DFT results

PBEsol (partly with r²SCAN force constants) + T-matrix run on 4H-SiC, substitutional La impurity at the C site (La_{C}), 4H phase, off-center La_C(h) in the -1 charge state (remark: not checked against measurements; the defect's scattering is probably a little low; a weak resonance can come from the cell's size; from a small supercell, whose images affect the defect strongly) finished: phonon-scattering resonance frequency f_res = 3.1 THz